Simulation summary

Ca4Bi2O [I4/mmm], interstitial H
functional: DD-RSH-CAM
(+/−) thermodynamic transition level above the valence band edge: 0.42 eV
(+/−) thermodynamic transition level below the conduction band edge: 1.13 eV

BiSnBS4 [P21, No. 4], Zr_Bi center
functional: HSE06
(+/0) thermodynamic transition level above the valence band edge: 1.45 eV
(+/0) thermodynamic transition level below the conduction band edge: 0.61 eV
(0/−) thermodynamic transition level above the valence band edge: 1.66 eV
(0/−) thermodynamic transition level below the conduction band edge: 0.39 eV
(−/2−) thermodynamic transition level above the valence band edge: 1.93 eV
(−/2−) thermodynamic transition level below the conduction band edge: 0.12 eV

Ba2WO3F4 [Cc, No. 9], S_F center, Wyckoff position 4a (0.46, 0.17, 0.19)
functional: HSE06
remark: further charges may be stable
(3+/+) thermodynamic transition level above the valence band edge: 2.44 eV
(3+/+) thermodynamic transition level below the conduction band edge: 2.85 eV
(+/−) thermodynamic transition level above the valence band edge: 3.26 eV
(+/−) thermodynamic transition level below the conduction band edge: 2.03 eV

ordered CuGaSe0.5S1.5 [C2, No. 5], Cr_Cu center
functional: HSE06
(+/0) thermodynamic transition level above the valence band edge: 0.85 eV
(+/0) thermodynamic transition level below the conduction band edge: 1.08 eV

scheelite-type CaMoO4, Mo_Ca center
functional: r²SCAN with HSE06 band edges
remark: further charges may be stable
(4+/3+) thermodynamic transition level above the valence band edge: 1.21 eV
(4+/3+) thermodynamic transition level below the conduction band edge: 3.68 eV
(3+/2+) thermodynamic transition level above the valence band edge: 1.97 eV
(3+/2+) thermodynamic transition level below the conduction band edge: 2.91 eV
(2+/+) thermodynamic transition level above the valence band edge: 2.79 eV
(2+/+) thermodynamic transition level below the conduction band edge: 2.09 eV

delafossite AgScO2 [R-3m, No. 166], Mn_Sc center
functional: HSE06
(+/0) thermodynamic transition level above the valence band edge: 1.18 eV
(+/0) thermodynamic transition level below the conduction band edge: 2.34 eV
(0/−) thermodynamic transition level above the valence band edge: 2.13 eV
(0/−) thermodynamic transition level below the conduction band edge: 1.38 eV

BaTe2F10 [C2/c, No. 15], La_Ba center
functional: HSE06
(+/−) thermodynamic transition level above the valence band edge: 4.52 eV
(+/−) thermodynamic transition level below the conduction band edge: 2.04 eV

KNaNdTaO5 [P4/nmm, No. 129], Na_K center
functional: r²SCAN with HSE06 band edges
remark: 4f levels left out
(+/0) thermodynamic transition level above the valence band edge: 0.99 eV
(+/0) thermodynamic transition level below the conduction band edge: 3.98 eV